Simulation summary

rSCAN run on Al2AsGaP2 (space group I-4m2), +1.5% uniaxial strain along [110] finished: energy relative to the unstrained cell = 1.366 meV/atom, uniaxial stress, positive in tension = 1.432 GPa
MACE-MPA-0 (machine-learned potential) run on Ga3Ru2 (space group I4/mmm), +1.5% uniaxial strain along [100] finished: energy relative to the unstrained cell = 1.749 meV/atom, uniaxial stress, positive in tension = 2.566 GPa
PBEsol run on Cu2HfMgTe4 (space group I-42m), -2% biaxial strain in the (001) plane finished: energy relative to the unstrained cell = 3.653 meV/atom, mean in-plane stress, positive in tension = -1.014 GPa
PBEsol run on Zn2Sn2As3Sb (space group C2), -1.6% biaxial strain in the (001) plane finished: energy relative to the unstrained cell = 4.200 meV/atom, mean in-plane stress, positive in tension = -1.616 GPa
r2SCAN+D3(BJ)+SOC run on AgCNS (space group Pnnm), -1.5% biaxial strain in the (001) plane finished: energy relative to the unstrained cell = 1.034 meV/atom, mean in-plane stress, positive in tension = -0.559 GPa
HSE06 run on ordered Cd0.75Hg0.25SbAs (space group R3m), +4.5% biaxial strain in the (0001) plane, other dimensions held (remark: doubtful) finished: energy relative to the unstrained cell = 21.41 meV/atom
r2SCAN run on AlSb (space group F-43m), -2% biaxial strain in the (111) plane finished: energy relative to the unstrained cell = 9.509 meV/atom, mean in-plane stress, positive in tension = -2.654 GPa
PBEsol run on InAl2NP2 (space group I-4m2), -1.5% uniaxial strain along [001] finished: energy relative to the unstrained cell = 0.755 meV/atom, uniaxial stress, positive in tension = -0.855 GPa